First-principles data

formula	space group	method	electronic DOS in a window of about ±0.2 eV centered on the Fermi energy [states/eV per atom]	mean Fermi velocity ⟨vF⟩ [10⁵ m/s]
Ru2GaP	P4/mmm	rev-vdW-DF2	0.210	7.622